Q: What does r²SCAN+rVV10 give for triclinic Ga2MgSe3Te (P1)?
A: The rms displacement of Te along the a axis at 298 K is 0.109 Å, the u_rms(Te) along b at 298 K is 0.109 Å, the rms thermal displacement of Te atoms parallel to c at 298 K is 0.116 Å, the rms displacement of Se along the a axis at 298 K is 0.111 Å, the u_rms(Se) along b at 298 K is 0.111 Å and the rms thermal displacement of Se atoms parallel to c at 298 K is 0.106 Å.

Q: What does r²SCAN+rVV10 give for H2SeO4 (P212121)?
A: The rms displacement of O along the a axis at 298 K is 0.130 Å, the u_rms(O) along b at 298 K is 0.140 Å and the rms thermal displacement of O atoms parallel to c at 298 K is 0.162 Å.

Task: estimate the r²SCAN+rVV10 result for monoclinic TeS2 (tellurium disulfide) (C2).
Answer: rms displacement of Te along the a axis at 298 K 0.159 Å, u_rms(Te) along b at 298 K 0.131 Å, rms thermal displacement of Te atoms parallel to c at 298 K 0.109 Å, rms displacement of S along the a axis at 298 K 0.163 Å, u_rms(S) along b at 298 K 0.151 Å and rms thermal displacement of S atoms parallel to c at 298 K 0.111 Å

Q: What does r²SCAN+rVV10 give for monoclinic BeHgTe2 (Cm)?
A: The rms displacement of Te along the a axis at 298 K is 0.113 Å, the u_rms(Te) along b at 298 K is 0.118 Å and the rms thermal displacement of Te atoms parallel to c at 298 K is 0.109 Å.

Q: What does r²SCAN+rVV10 give for orthorhombic SSeSi (Ima2)?
A: The rms displacement of Si along the a axis at 298 K is 0.100 Å, the u_rms(Si) along b at 298 K is 0.143 Å, the rms thermal displacement of Si atoms parallel to c at 298 K is 0.142 Å, the rms displacement of Se along the a axis at 298 K is 0.124 Å, the u_rms(Se) along b at 298 K is 0.163 Å and the rms thermal displacement of Se atoms parallel to c at 298 K is 0.166 Å.

Q: What does r²SCAN give for Ta3P6TeO24 (R3)?
A: The rms thermal displacement of Ta atoms parallel to c at 298 K is 0.074 Å, the rms displacement of Ta perpendicular to c at 298 K is 0.077 Å, the rms thermal displacement of P atoms parallel to c at 298 K is 0.086 Å, the rms displacement of P perpendicular to c at 298 K is 0.085 Å, the rms thermal displacement of Te atoms parallel to c at 298 K is 0.085 Å and the rms displacement of Te perpendicular to c at 298 K is 0.085 Å.

Q: What does r²SCAN give for monoclinic Mn2P2S7 (C2)?
A: The rms displacement of S along the a axis at 298 K is 0.134 Å, the u_rms(S) along b at 298 K is 0.129 Å and the rms thermal displacement of S atoms parallel to c at 298 K is 0.129 Å.

Task: estimate the r²SCAN result for AgMgPO4 (I-4).
Answer: rms thermal displacement of Ag atoms parallel to c at 298 K 0.153 Å, rms displacement of Ag perpendicular to c at 298 K 0.122 Å, rms thermal displacement of Mg atoms parallel to c at 298 K 0.105 Å, rms displacement of Mg perpendicular to c at 298 K 0.094 Å, rms thermal displacement of P atoms parallel to c at 298 K 0.094 Å and rms displacement of P perpendicular to c at 298 K 0.089 Å

Q: What does r²SCAN+rVV10 give for monoclinic Br6GdSc (C2)?
A: The rms displacement of Br along the a axis at 298 K is 0.166 Å, the u_rms(Br) along b at 298 K is 0.165 Å and the rms thermal displacement of Br atoms parallel to c at 298 K is 0.160 Å.

Task: estimate the r²SCAN+rVV10 result for HfP2Se6 (R3).
Answer: rms thermal displacement of Hf atoms parallel to c at 298 K 0.124 Å, rms displacement of Hf perpendicular to c at 298 K 0.096 Å, rms thermal displacement of P atoms parallel to c at 298 K 0.109 Å, rms displacement of P perpendicular to c at 298 K 0.099 Å, rms thermal displacement of Se atoms parallel to c at 298 K 0.127 Å and rms displacement of Se perpendicular to c at 298 K 0.116 Å

Q: What does r²SCAN+rVV10 give for monoclinic Ag2S2Se2SnSr (C2)?
A: The rms displacement of Ag along the a axis at 298 K is 0.175 Å, the u_rms(Ag) along b at 298 K is 0.135 Å, the rms thermal displacement of Ag atoms parallel to c at 298 K is 0.165 Å, the rms displacement of Sr along the a axis at 298 K is 0.123 Å, the u_rms(Sr) along b at 298 K is 0.155 Å and the rms thermal displacement of Sr atoms parallel to c at 298 K is 0.148 Å.

Q: What does r²SCAN give for SrTiGe2O7 (C2)?
A: The rms displacement of Ge along the a axis at 298 K is 0.064 Å, the u_rms(Ge) along b at 298 K is 0.068 Å, the rms thermal displacement of Ge atoms parallel to c at 298 K is 0.062 Å, the rms displacement of O along the a axis at 298 K is 0.092 Å, the u_rms(O) along b at 298 K is 0.087 Å and the rms thermal displacement of O atoms parallel to c at 298 K is 0.092 Å.

Q: What does r²SCAN give for trigonal ZnO (zinc(II) oxide) (P3m1)?
A: The rms thermal displacement of Zn atoms parallel to c at 298 K is 0.088 Å, the rms displacement of Zn perpendicular to c at 298 K is 0.086 Å, the rms thermal displacement of O atoms parallel to c at 298 K is 0.085 Å and the rms displacement of O perpendicular to c at 298 K is 0.084 Å.

Q: What does r²SCAN+rVV10 give for rhombohedral Cd5STe4 (R3m)?
A: The rms thermal displacement of Cd atoms parallel to c at 298 K is 0.165 Å, the rms displacement of Cd perpendicular to c at 298 K is 0.163 Å, the rms thermal displacement of Te atoms parallel to c at 298 K is 0.146 Å, the rms displacement of Te perpendicular to c at 298 K is 0.147 Å, the rms thermal displacement of S atoms parallel to c at 298 K is 0.137 Å and the rms displacement of S perpendicular to c at 298 K is 0.124 Å.

Task: estimate the r²SCAN result for monoclinic NbO2F (niobium dioxyfluoride) (Cc).
Answer: rms displacement of Nb along the a axis at 298 K 0.071 Å, u_rms(Nb) along b at 298 K 0.070 Å, rms thermal displacement of Nb atoms parallel to c at 298 K 0.072 Å, rms displacement of O along the a axis at 298 K 0.101 Å, u_rms(O) along b at 298 K 0.117 Å and rms thermal displacement of O atoms parallel to c at 298 K 0.114 Å

Q: What does r²SCAN+U give for triclinic MgO12W4 (P1)?
A: The rms displacement of O along the a axis at 298 K is 0.080 Å, the u_rms(O) along b at 298 K is 0.081 Å and the rms thermal displacement of O atoms parallel to c at 298 K is 0.078 Å.